First-principles data

With HSEsol, we obtain for the (010) surface plane of calcium gold bismuth selenide (CaAuBiSe<sub>3</sub>) (P2<sub>1</sub>/m) (film 4.0 angstroms in thickness) a valence band maximum below the vacuum level of 5.84 eV.

Calculations on the (010) surface plane of RuIrCo<sub>3</sub> intermetallic (Imm2) (film 5.3 angstroms in thickness) with vdW-DF-cx (remark: doubtful: it includes the strain energy of another functional's geometry) yield a surface energy γ of 3.55 J m-2.

With r2SCAN meta-GGA, we obtain for AlGe<sub>9</sub>Si<sub>2</sub> (P-1) (far configuration) (remark: doubtful) an E<sub>int</sub> of the pair (< 0 for attraction) of 0.076 eV.

With PET-OMat-S (machine-learned potential), we obtain for HfMoO4 (Cmmm) a V/N of 12.4 Å³/atom.

With DFT (PBEsol), we obtain for Mn<sub>Cr</sub> in chromium nitride (CrN) (I4/mmm) (substituted fraction x = 1/16) a substitution energy E<sub>sub</sub> of 0.45 eV.

Calculations on In2AlPSb2 (I-4m2) with r2SCAN meta-GGA yield a V/N of 29.9 Å³/atom.

With vdW-DF3-opt2, we obtain for titanium tungsten nitride (TiWN<sub>2</sub>) (P3m1) (remark: doubtful: it includes the strain energy of another functional's geometry) an E<sub>f</sub> of -0.87 eV atom⁻¹.

With r²SCAN+D3(BJ), we obtain for the (100) surface plane of magnesium cadmium zinc selenide (Mg<sub>2</sub>CdZn<sub>2</sub>Se<sub>5</sub>) (Imm2) (film 4.1 angstroms in thickness) a computed energy gap of 3.04 eV.

With HSE06 hybrid DFT, we obtain for Au<sub>Cu</sub> in stannite-type HgCu<sub>2</sub>SiTe<sub>4</sub> (substituted fraction x = 1/8) a computed largest eigenvalue gap in the neighborhood of the Fermi level of 0.764 eV and a computed E<sub>LUMO</sub> − E<sub>HOMO</sub> of 0.764 eV.

Calculations on Ti2ZnAl3 (P63/mmc) with HSE06 hybrid DFT yield an electronic DOS in a window of about ±0.4 eV centered on the Fermi energy of 0.456 states/eV per atom.

Calculations on neutral In<sub>As</sub> (site 1 of 2) in In<sub>4</sub>NAs<sub>3</sub> (Amm2) (calculated in a cell of 32 atoms) with r2SCAN meta-GGA yield an electronic DOS in a window of about ±0.4 eV centered on the Fermi energy of 0.169 states/eV per atom.

Calculations on lithium barium bismuth antimonide (Li<sub>4</sub>Ba<sub>4</sub>Bi<sub>3</sub>Sb) (I4mm) with SevenNet-0 (machine-learned potential) yield a polycrystalline shear wave velocity of 1.662 km/s and a θ<sub>D</sub> from the mean sound velocity of 173.5 K.

Calculations on the (100) surface plane of zirconium titanium oxide (Zr<sub>2</sub>TiO<sub>6</sub>) (P4<sub>2</sub>/mnm) (film 9.5 angstroms in thickness) with HSE06 hybrid DFT yield an electron affinity (EA) of 3.89 eV.

Calculations on Cd<sub>In</sub> in Al<sub>5</sub>InPAs<sub>5</sub> (P3m1) (substituted fraction x = 1/4) with MACE-MPA-0 (machine-learned potential) yield a substitution energy E<sub>sub</sub> of 0.42 eV.

With MS0, we obtain for As<sub>O</sub> in scheelite-type MoCaO<sub>4</sub> (I4<sub>1</sub>/a) (substituted fraction x = 1/16) a net spin magnetic moment per cell of 1 Bohr magnetons and a highest spin moment of any atom of 0.305 Bohr magnetons.

With HSE06 hybrid DFT, we obtain for CoAg<sub>2</sub>Cu intermetallic (Pmm2) (remark: doubtful: the cells may be in different spin or electronic states, so their differences needn't come from the stated change) an electronic DOS in a window of about ±0.4 eV centered on the Fermi energy of 0.281 states/eV per atom and a spin polarization near E<sub>F</sub> of -15.62 %.